## CF2 on the hydroxylated (001) facet of monoclinic-phase ZrO2 bearing 7.5 bridging OH nm⁻², coverage 0.93 per nm², intact
r2SCAN+rVV10 results
remark: at best metastable, as a reacted form is lower in r2SCAN+rVV10
surface deformation energy: 1.04 eV
adsorbate preparation energy: 0.28 eV
interaction energy between the deformed adsorbate and the deformed surface: -2.85 eV
dispersion component of the adsorption energy from the nonlocal correlation functional: -0.21 eV
zero-point vibrational energy difference upon adsorption: 0.10 eV
ω_max of the adsorbate (harmonic): 1069 cm^-1

## PH3 adsorbed on AlN(0001), with three F for every four top Al atoms, coverage 1.00 per nm², intact
r2SCAN+rVV10 results
remark: the slab has an unscreened polarization field; a bond of the surface opens
surface deformation energy: 0.57 eV
adsorbate preparation energy: 0.23 eV
interaction energy between the deformed adsorbate and the deformed surface: -2.64 eV
dispersion component of the adsorption energy from the nonlocal correlation functional: -0.16 eV
zero-point vibrational energy difference upon adsorption: 0.12 eV
ω_max of the adsorbate (harmonic): 2533 cm^-1

## N2 on bare wurtzite-structured ZnO(10-10), coverage 0.75 per nm², intact
r2SCAN+rVV10 results
surface deformation energy: 0.03 eV
adsorbate preparation energy: 0.00 eV
interaction energy between the deformed adsorbate and the deformed surface: -0.34 eV
dispersion component of the adsorption energy from the nonlocal correlation functional: -0.11 eV
zero-point vibrational energy difference upon adsorption: 0.03 eV
ω_max of the adsorbate (harmonic): 2430 cm^-1

## bare m-HfO2(-111) with adsorbed H2Se, coverage 0.76 per nm², intact
r2SCAN+rVV10 results
remark: at best metastable, as a reacted form is lower in r2SCAN+rVV10
surface deformation energy: 0.21 eV
adsorbate preparation energy: 0.01 eV
interaction energy between the deformed adsorbate and the deformed surface: -0.92 eV
dispersion component of the adsorption energy from the nonlocal correlation functional: -0.24 eV
zero-point vibrational energy difference upon adsorption: 0.06 eV
ω_max of the adsorbate (harmonic): 2410 cm^-1

## SiMe3(NMe2) adsorbed on fluorinated bixbyite Y2O3(111), with 9.3 F per nm², coverage 0.52 per nm², intact
r2SCAN+rVV10 results
remark: one of several forms of this termination
surface deformation energy: 0.18 eV
adsorbate preparation energy: 0.21 eV
interaction energy between the deformed adsorbate and the deformed surface: -1.40 eV
dispersion component of the adsorption energy from the nonlocal correlation functional: -0.46 eV

## SiH2Cl2 on GaAs(100)-(2×2) terminated by As-S dimers, coverage 0.78 per nm², intact
r2SCAN+rVV10 results
surface deformation energy: 0.00 eV
adsorbate preparation energy: 0.01 eV
interaction energy between the deformed adsorbate and the deformed surface: -0.54 eV
dispersion component of the adsorption energy from the nonlocal correlation functional: -0.30 eV
zero-point vibrational energy difference upon adsorption: 0.02 eV
ω_max of the adsorbate (harmonic): 2296 cm^-1

## AsH3 adsorbate on the (110) face of fluorinated rutile TiO2, 5.2 terminal F/nm² and 5.2 bridging F/nm², coverage 0.87 per nm², intact
r2SCAN+rVV10 results
remark: the surface is metastable, as it has a lower form
surface deformation energy: 0.00 eV
adsorbate preparation energy: 0.00 eV
interaction energy between the deformed adsorbate and the deformed surface: -0.20 eV
dispersion component of the adsorption energy from the nonlocal correlation functional: -0.13 eV
zero-point vibrational energy difference upon adsorption: 0.03 eV
ω_max of the adsorbate (harmonic): 2217 cm^-1

## Ta(NtBu)(NEt2)3 adsorbed on Si(100)-(2×1), with one F on each dimer atom, coverage 0.42 per nm², intact
r2SCAN+rVV10 results
remark: at best metastable, as a reacted form is lower in r2SCAN+rVV10
surface deformation energy: 2.63 eV
adsorbate preparation energy: 1.68 eV
interaction energy between the deformed adsorbate and the deformed surface: -5.32 eV
dispersion component of the adsorption energy from the nonlocal correlation functional: -1.02 eV

## EtOH adsorbed on hydroxylated tetragonal SrTiO3(001), SrO-ended, with 3.3 OH that bridge two Sr and 3.3 lattice OH per nm², coverage 0.83 per nm², intact
r2SCAN+rVV10 results
remark: the real surface's reconstruction is left out; the surface is metastable, as it has a lower form; at best metastable, as a reacted form is lower in r2SCAN+rVV10
surface deformation energy: 0.22 eV
adsorbate preparation energy: 0.06 eV
interaction energy between the deformed adsorbate and the deformed surface: -1.41 eV
dispersion component of the adsorption energy from the nonlocal correlation functional: -0.26 eV

## α-cristobalite SiO2(101) with 4.9 NH2 per nm² and adsorbed WF6, coverage 0.61 per nm², intact
r2SCAN+rVV10 results
remark: the surface is metastable, as it has a lower form
surface deformation energy: 0.41 eV
adsorbate preparation energy: 1.23 eV
interaction energy between the deformed adsorbate and the deformed surface: -2.58 eV
dispersion component of the adsorption energy from the nonlocal correlation functional: -0.32 eV

## HBr on GaN(0001) whose topmost Ga atoms carry H at 75% occupancy, coverage 0.95 per nm², intact
r2SCAN+rVV10 results
remark: the slab has an unscreened polarization field; at best metastable, as a reacted form is lower in r2SCAN+rVV10
surface deformation energy: 0.00 eV
adsorbate preparation energy: 0.00 eV
interaction energy between the deformed adsorbate and the deformed surface: -0.14 eV
dispersion component of the adsorption energy from the nonlocal correlation functional: -0.08 eV
zero-point vibrational energy difference upon adsorption: 0.02 eV
ω_max of the adsorbate (harmonic): 2445 cm^-1

## TaCl5 on OH/H-terminated Ge(100)-(2×1), one of each per dimer, with the OH groups all on one side of the dimer row, coverage 0.78 per nm², intact
r2SCAN+rVV10 results
remark: a bond of the surface opens
surface deformation energy: 2.40 eV
adsorbate preparation energy: 1.53 eV
interaction energy between the deformed adsorbate and the deformed surface: -5.89 eV
dispersion component of the adsorption energy from the nonlocal correlation functional: -0.52 eV
zero-point vibrational energy difference upon adsorption: 0.01 eV
ω_max of the adsorbate (harmonic): 392 cm^-1

## SiMe4 adsorbed on bare InP(110), coverage 0.68 per nm², intact
r2SCAN+rVV10 results
surface deformation energy: 0.02 eV
adsorbate preparation energy: 0.04 eV
interaction energy between the deformed adsorbate and the deformed surface: -0.61 eV
dispersion component of the adsorption energy from the nonlocal correlation functional: -0.31 eV

## atomic N adsorbed on bare IrO2(110), coverage 0.83 per nm²
r2SCAN+rVV10 results
remark: the thin slab distorts; at best metastable, as a reacted form is lower in r2SCAN+rVV10; a bond of the surface opens
surface deformation energy: 2.13 eV
interaction energy between the deformed adsorbate and the deformed surface: -5.70 eV
dispersion component of the adsorption energy from the nonlocal correlation functional: -0.08 eV
zero-point vibrational energy difference upon adsorption: 0.13 eV
ω_max of the adsorbate (harmonic): 1334 cm^-1

## NH2 on clean Nb(110), coverage 0.81 per nm², intact
r2SCAN+rVV10 results
surface deformation energy: 0.11 eV
adsorbate preparation energy: 0.01 eV
interaction energy between the deformed adsorbate and the deformed surface: -4.11 eV
dispersion component of the adsorption energy from the nonlocal correlation functional: -0.16 eV
zero-point vibrational energy difference upon adsorption: 0.12 eV
ω_max of the adsorbate (harmonic): 3397 cm^-1

## MoF6 adsorbed on bare MgO(100), coverage 0.71 per nm², intact
r2SCAN+rVV10 results
remark: a bond of the surface opens
surface deformation energy: 1.24 eV
adsorbate preparation energy: 2.20 eV
interaction energy between the deformed adsorbate and the deformed surface: -5.83 eV
dispersion component of the adsorption energy from the nonlocal correlation functional: -0.36 eV

## OH adsorbed on TiN(111) with F occupying all sites of the next N layer, coverage 1.08 per nm², intact
r2SCAN+rVV10 results
remark: an idealized termination; at best metastable, as a reacted form is lower in r2SCAN+rVV10; a bond of the surface opens
surface deformation energy: 2.46 eV
adsorbate preparation energy: 0.01 eV
interaction energy between the deformed adsorbate and the deformed surface: -5.89 eV
dispersion component of the adsorption energy from the nonlocal correlation functional: -0.16 eV
zero-point vibrational energy difference upon adsorption: 0.15 eV
ω_max of the adsorbate (harmonic): 3754 cm^-1

## tricarbonyl(1,3-cyclohexadiene)ruthenium adsorbed on bare Cu(111), coverage 1.14 per nm², intact
r2SCAN+rVV10 results
remark: partly dissociated, with a bond stretched by over 18%; at best metastable, as a reacted form is lower in r2SCAN+rVV10
surface deformation energy: 0.28 eV
adsorbate preparation energy: 2.86 eV
interaction energy between the deformed adsorbate and the deformed surface: -4.56 eV

## CHF3 adsorbed on hydroxylated β-Ga2O3(010), with 5.8 terminal OH and 5.8 bridging OH per nm², coverage 0.73 per nm², intact
r2SCAN+rVV10 results
surface deformation energy: 0.07 eV
adsorbate preparation energy: 0.03 eV
interaction energy between the deformed adsorbate and the deformed surface: -0.69 eV
dispersion component of the adsorption energy from the nonlocal correlation functional: -0.24 eV
zero-point vibrational energy difference upon adsorption: 0.02 eV
ω_max of the adsorbate (harmonic): 3126 cm^-1

## SiH2(NEt2)2 adsorbed on fluorinated bixbyite In2O3(111), with 3.4 bridging F per nm², coverage 0.56 per nm², intact
r2SCAN+rVV10 results
remark: at best metastable, as a reacted form is lower in r2SCAN+rVV10; a bond of the surface opens
surface deformation energy: 0.89 eV
adsorbate preparation energy: 2.02 eV
interaction energy between the deformed adsorbate and the deformed surface: -4.87 eV
dispersion component of the adsorption energy from the nonlocal correlation functional: -0.82 eV

## CO on the Co(0001) surface covered by one monolayer of H occupying fcc threefold hollows, coverage 1.19 per nm², intact
r2SCAN+rVV10 results
surface deformation energy: 0.87 eV
adsorbate preparation energy: 0.12 eV
interaction energy between the deformed adsorbate and the deformed surface: -1.63 eV
dispersion component of the adsorption energy from the nonlocal correlation functional: -0.19 eV
zero-point vibrational energy difference upon adsorption: 0.05 eV
ω_max of the adsorbate (harmonic): 1846 cm^-1

## HBr adsorbed on bare InAs(110), coverage 0.64 per nm², intact
r2SCAN+rVV10 results
remark: at best metastable, as a reacted form is lower in r2SCAN+rVV10
surface deformation energy: 0.02 eV
adsorbate preparation energy: 0.00 eV
interaction energy between the deformed adsorbate and the deformed surface: -0.41 eV
dispersion component of the adsorption energy from the nonlocal correlation functional: -0.14 eV
zero-point vibrational energy difference upon adsorption: 0.03 eV
ω_max of the adsorbate (harmonic): 2556 cm^-1

## SiH3(NMe2) on the adsorbate-free Re(0001) surface, coverage 0.95 per nm², intact
r2SCAN+rVV10 results
surface deformation energy: 0.19 eV
adsorbate preparation energy: 2.01 eV
interaction energy between the deformed adsorbate and the deformed surface: -5.85 eV
dispersion component of the adsorption energy from the nonlocal correlation functional: -0.64 eV

## RuCp2 adsorbed on fluorinated α-Al2O3(0001), with 5.1 terminal F and 5.1 bridging F per nm², coverage 0.73 per nm², intact
r2SCAN+rVV10 results
remark: a bond of the surface opens
surface deformation energy: 3.73 eV
adsorbate preparation energy: 0.57 eV
interaction energy between the deformed adsorbate and the deformed surface: -5.52 eV
dispersion component of the adsorption energy from the nonlocal correlation functional: -0.73 eV

## SiMe4 adsorbed on a free monolayer of WSe2, coverage 0.66 per nm², intact
r2SCAN+rVV10 results
surface deformation energy: 0.00 eV
adsorbate preparation energy: 0.00 eV
interaction energy between the deformed adsorbate and the deformed surface: -0.35 eV
dispersion component of the adsorption energy from the nonlocal correlation functional: -0.28 eV